DFT results

[r2SCAN meta-GGA] InP (space group No. 216), ordered alloy with antimony at a site fraction x = 1/8 on the phosphorus sublattice, F-43m In8P7Sb cell, zero net charge, (111)[11-2] shear deformation with all other strains free to relax: length of the most stretched In–Sb bond at 33.2% shear strain = 2.836 Å, length of the most stretched In–Sb bond at 35% shear strain = 2.868 Å